DFT results

| compound | case | functional | remark | result |
|---|---|---|---|---|
| Si (Fd-3m) with Mn on 3.12% of the Si sites (1.5×10²¹ cm⁻³) | periodic array of neutral dopants, at the undoped r2SCAN lattice, no spin-orbit coupling | HSE06 on r2SCAN geometries | not checked against measurements; its carriers are neither clearly free nor bound | ΔE_C on doping (host-core aligned) 0.112 eV; fraction of spectral weight preserved at the conduction band edge 87 %; CBM weight on Mn 11 % |
| Ca-doped GaN (P63mc, 6.25% of Ga sites substituted, 2.7×10²¹ cm⁻³) | neutral dopants in a periodic supercell, undoped r2SCAN lattice parameters, without SOC | TASK on r2SCAN geometries | not checked against measurements | ΔE_C on doping (host-core aligned) 0.129 eV; fraction of spectral weight preserved at the conduction band edge 94 %; CBM weight on Ca 0.3 %; minority-minus-majority spin splitting of the conduction band minimum (CBM) 0.024 eV |